DFT results

GGA-PBEsol gives Heusler MnFe2Al (remark: not the ground state; without LO-TO splitting) a highest zone-center phonon of 386 cm-1.
r²SCAN predicts that SnFCl (P4/nmm) (on the lattice of PbFCl) (remark: without LO-TO splitting) has a highest zone-center phonon of 282 cm-1.